DFT results

| compound | symmetry | system | experimental value | theory | result |
|---|---|---|---|---|---|
| monoclinic EuSO₃ | P2₁/m | - | - | r2SCAN+rVV10 | formation energy from the elements -2.4 eV atom⁻¹ |
| orthorhombic Hg₃IBr₅ | Cmc2₁ | - | - | r2SCAN+rVV10 | computed energy gap 2.4 eV |
| tetragonal Cu₃CoLa₂Si₄ | P4₂/nnm | - | - | r2SCAN | magnetic moment per atom 0.0 μ_B/atom |
| orthorhombic HgCl₂ | Pnma | - | density 5.6 g/cm³ (orthorhombic, 298 K), cohesive energy 1.84 eV per atom (heats of formation) | r2SCAN+rVV10 | theoretical density 5.70 g/cc; signed distance to the hull of all other phases (positive above) -100 meV atom⁻¹; cohesive energy of the solid 1.97 eV atom⁻¹ |
| cubic AgCsS | P2₁3 | - | - | r2SCAN | theoretical density 5.15 g/cc; signed distance to the hull of all other phases (positive above) 41 meV atom⁻¹; cohesive energy of the solid 2.96 eV atom⁻¹ |
| Cd3BeS4 | Pm | - | - | r2SCANh | computed lowest direct bandgap 2.61 eV; theoretical density 4.45 g/cc; signed distance to the hull of all other phases (positive above) 74 meV atom⁻¹ |
| orthorhombic Ir₂Se₃ | Pbcn | no spin | - | HSE06+D3 | formation energy from the elements -0.5 eV atom⁻¹ |
| triclinic PaXeF₉ | P-1 | - | - | r2SCAN+D4 | volume 16 Å^3/atom |